Simulation summary

Task: estimate the mTASK result for NbOsBi [F-43m] (on the lattice of NbOsSb).
Answer: computed band gap 0.78 eV

Q: What does MACE-MPA-0 (machine-learned potential) give for Pt6InGe [I-42m, #121]?
A: The C44 is 7.42 GPa and the VRH Poisson's ratio is 0.447.

Q: What does HSE03+SOC give for AgIn [P4/nmm]?
A: The near-Fermi-level density of states (DOS, window half-width ≈ 0.2 eV) is 0.371 states/eV per atom.

Q: What does GGA-PBEsol give for Mg2V4CN [P-3m1, #164] (remark: without LO-TO splitting)?
A: The highest optical phonon frequency at Γ is 724 1/cm.

Q: What does HSE06 hybrid DFT give for ordered In0.25Al0.75Sb [Pmm2, #25] (uniaxially strained by -0.8% along [100])?
A: The computed band gap is 1.44 eV.

Q: What does GGA-PBEsol give for TaIrNiZn [I-4m2, #119]?
A: The ΔH_f is -0.42 eV per atom.

Task: estimate the vdW-DF3-opt1 result for MgScCu [P-62m] (on the lattice of MgScRh).
Answer: near-Fermi-level density of states (DOS, window half-width ≈ 0.2 eV) 0.963 states/eV per atom

Task: estimate the r2SCAN meta-GGA result for Ba2ZnH6 [P-3m1, #164].
Answer: min. optical phonon freq. at Γ (imag. as negative) 97.23 1/cm, relative permittivity ε_r (electronic contribution, averaged over directions) 5.255, long-wavelength index of refraction (isotropic average) 2.292 and optical birefringence (extraordinary minus ordinary) -0.081

Q: What does DFT-LDA give for YBS3 [C2/m]?
A: The mean atomic volume is 17.1 Å³ per atom.

Q: What does MACE-MPA-0 (machine-learned potential) give for HfPtPdCu [I-4m2, #119] (+1.6% (001) biaxial strain)?
A: The mean atomic volume is 15.9 Å³ per atom.

Task: estimate the PET-OMAD-S+D3(BJ) (machine-learned potential) result for Ag2CdSiTe4 [I-42m, #121].
Answer: bulk modulus 53 GPa

Task: estimate the PET-OMat-S (machine-learned potential) result for In2GaNSb2 [P-4m2, #115].
Answer: mean atomic volume 26.4 Å³ per atom

Q: What does rVV10 give for ZrTiSnS6 [P3m1, #156] (uniaxially strained by -1% along [11-20]) (remark: doubtful: the cells may differ in a second way, such as a distortion that only some of them made, so their differences needn't come from the stated change)?
A: The min. optical phonon freq. at Γ (imag. as negative) is 23.28 1/cm.

Task: estimate the HSE06 hybrid DFT result for Zr4GeSi [I422] (-4.5% biaxial strain in the (100) plane, other dimensions held).
Answer: computed band gap 0.00 eV

Task: estimate the r2SCAN meta-GGA result for Nb2Ge [P-62m, #189].
Answer: mean atomic volume 17.1 Å³ per atom

Q: What does PET-MAD-S 1.6 (machine-learned potential) give for fluorite-type PtAl2 [Fm-3m] (+3.38% shear strain between [001] and [110])?
A: The min. optical phonon freq. at Γ (imag. as negative) is 227.3 1/cm.

Task: estimate the GGA-PBEsol result for ZrNi2P2 [I4/mmm, #139] (+1% (100) biaxial strain).
Answer: mean atomic volume 12.9 Å³ per atom

Q: What does SevenNet-l3i5 (machine-learned potential) give for Hf3MnP4 [P3m1]?
A: The ΔH_f is -1.15 eV per atom.

Task: estimate the GGA-PBEsol result for Rb4ZnSb2 [R-3m, #166].
Answer: polycrystalline shear modulus in the Voigt-Reuss-Hill approximation 5.18 GPa, isotropic Young's modulus in the Voigt–Reuss–Hill (VRH) scheme 13.64 GPa, C11 21.39 GPa, C12 7.67 GPa and C13 5.70 GPa

Q: What does r2SCAN meta-GGA give for Mg2Zn4TeSSe4 [C2/m, #12] (remark: without LO-TO splitting)?
A: The highest optical phonon frequency at Γ is 307 1/cm.

Task: estimate the HSE06 hybrid DFT result for BSe [P-3m1, #164] (remark: doubtful: it includes the strain energy of another functional's geometry).
Answer: energy relative to the R-3m phase 0.11 meV per atom

Q: What does HSE06+D3(BJ) give for ordered In0.25Al0.75Te [P63mc, #186]?
A: The C13 is 12.37 GPa, the C33 is 43.33 GPa, the C44 is 13.19 GPa and the VRH Poisson's ratio is 0.238.

Task: estimate the DFT-LDA result for ScCu5 [F-43m, #216].
Answer: min. optical phonon freq. at Γ (imag. as negative) 96.43 1/cm

Q: What does HSE06 hybrid DFT give for Zr2Co2Cu [Immm, #71]?
A: The min. optical phonon freq. at Γ (imag. as negative) is 140.9 1/cm.

Q: What does PBEsol+DMFT give for Ag2MnPbTe4 [I-42m, #121] (at the lattice parameters of Ag2HgPbTe4)?
A: The largest paramagnetic-state d-shell local moment at long times is 4.261 μ_B and the largest unscreened (instantaneous) d-shell local moment is 4.324 μ_B.

Q: What does SevenNet-l3i5 (machine-learned potential) give for RbGeSbBr6 [P312] (+1% uniaxial strain along [0001])?
A: The strain-induced change in total energy is 0.087 meV per atom and the applied uniaxial stress (σ > 0 for tension) is 0.066 GPa.

Task: estimate the r2SCAN meta-GGA result for Rb5CuO2Te [P4/mmm] (remark: doubtful).
Answer: hole effective mass (harmonic mean over directions) 2.956 m_e

Q: What does WC give for Ga5AlP4As2 [P3m1, #156] (uniaxially strained by -2% along [11-20])?
A: The strain-induced change in total energy is 3.249 meV per atom and the applied uniaxial stress (σ > 0 for tension) is -2.399 GPa.

Task: estimate the DFT-LDA result for Mg2TiGa [P4/mmm, #123].
Answer: mean atomic volume 17.2 Å³ per atom

Q: What does EAM (force field) give for Zr2TiAu [P4/mmm, #123] (-1.6% (100) biaxial strain)?
A: The mean atomic volume is 20.7 Å³ per atom.

Q: What does r2SCAN+D3(BJ) give for β-As2Te3 (uniaxially strained by -4.5% along [0001])?
A: The strain-induced change in total energy is 5.464 meV per atom and the applied uniaxial stress (σ > 0 for tension) is -1.439 GPa.

Task: estimate the r2SCAN+SOC result for InGa2BAs4 [Pmm2, #25].
Answer: hole effective mass (harmonic mean over directions) 0.085 m_e